DFT results

| Crystal | Symmetry | Functional | ZT_max (n-type, T = 900 K, κ_ph scaled from 300 K) |
|---|---|---|---|
| Cu2CdO4 | No. 88 | derived from AMSET without the carriers' screening of phonons (r2SCAN's bands fitted to HSE06's, with spin-orbit coupling), and from the phonons' Boltzmann equation (r2SCAN+U) | 0.351 |
| MgZn4Se5 | No. 156 | derived from AMSET without the carriers' screening of phonons (r2SCAN's bands fitted to HSE06's, with spin-orbit coupling), and from the phonons' Boltzmann equation (r2SCAN+rVV10) | 0.099 |
| Sr5Bi2O2 | No. 123 | derived from AMSET without the carriers' screening of phonons (r2SCAN's bands fitted to HSE06's, with spin-orbit coupling), and from the phonons' Boltzmann equation (r2SCAN) | 0.3839 |
| Cu2Zn3(AsO4)4 | No. 1 | derived from AMSET without the carriers' screening of phonons (r2SCAN's bands fitted to HSE06's, with spin-orbit coupling), and from the phonons' Boltzmann equation (r2SCAN+U) | 0.0398 |
| Cu3Mg2SbO6 | No. 167 | derived from AMSET without the carriers' screening of phonons (r2SCAN's bands fitted to HSE06's, with spin-orbit coupling), and from the phonons' Boltzmann equation (r2SCAN) | 0.090 |
| Mg2SeS | No. 115 | derived from AMSET without the carriers' screening of phonons (r2SCAN's bands fitted to HSE06's, with spin-orbit coupling), and from the phonons' Boltzmann equation (r2SCAN) | 0.056 |
| K2SnSe3 | No. 2 | derived from AMSET without the carriers' screening of phonons (r2SCAN's bands fitted to HSE06's, with spin-orbit coupling), and from the phonons' Boltzmann equation (r2SCAN+rVV10) | 0.455 |
| WTeS | No. 164 | derived from AMSET without the carriers' screening of phonons (r2SCAN's bands fitted to HSE06's, with spin-orbit coupling), and from the phonons' Boltzmann equation (r2SCAN+rVV10) | 0.57 |
| BaMgO2 | No. 152 | derived from AMSET without the carriers' screening of phonons (r2SCAN's bands fitted to HSE06's, with spin-orbit coupling), and from the phonons' Boltzmann equation (r2SCAN) | 0.0991 |
| InAl2P3 | Cc | derived from AMSET without the carriers' screening of phonons (r2SCAN's bands fitted to HSE06's, with spin-orbit coupling), and from the phonons' Boltzmann equation (r2SCAN) | 0.296 |
| MgZnSeS | No. 156 | derived from AMSET without the carriers' screening of phonons (r2SCAN's bands fitted to HSE06's, with spin-orbit coupling), and from the phonons' Boltzmann equation (r2SCAN+rVV10) | 0.076 |
| stannite-type CuZn2GaS4 | - | derived from AMSET without the carriers' screening of phonons (r2SCAN's bands fitted to HSE06's, with spin-orbit coupling), and from the phonons' Boltzmann equation (r2SCAN) | 0.102 |
| CdZn4Se5 | No. 119 | derived from AMSET without the carriers' screening of phonons (r2SCAN's bands fitted to HSE06's, with spin-orbit coupling), and from the phonons' Boltzmann equation (r2SCAN) | 0.196 |
| MgZnO2 | No. 156 | derived from AMSET without the carriers' screening of phonons (r2SCAN's bands fitted to HSE06's, with spin-orbit coupling), and from the phonons' Boltzmann equation (r2SCAN) | 0.0181 |
| Ga8O5(BO4)(BO3)3 | No. 8 | derived from AMSET without the carriers' screening of phonons (r2SCAN's bands fitted to HSE06's, with spin-orbit coupling), and from the phonons' Boltzmann equation (r2SCAN) | 0.0885 |
| Ca5Bi6O8Cl12 | Immm | derived from AMSET without the carriers' screening of phonons (r2SCAN's bands fitted to HSE06's, with spin-orbit coupling), and from the phonons' Boltzmann equation (r2SCAN) | 0.2 |